formula; symmetry; case; method; remark; result
MoCo8 intermetallic; I4/mmm, No. 139; -; HISS; doubtful: the cells may be in different spin or electronic states, so their differences needn't come from the stated change; "DOS within ~0.4 eV of EF 0.335 states/eV per atom; spin polarization ratio near the Fermi energy 37.46 %; maximum local spin moment 2.163 Bohr magnetons"
Ti2PdAl8 intermetallic; P4/mmm, No. 123; neutral missing Al atom (site 1 of 3), 44 atoms per supercell; DFT-HSE06; -; DOS within ~0.4 eV of EF 0.353 states/eV per atom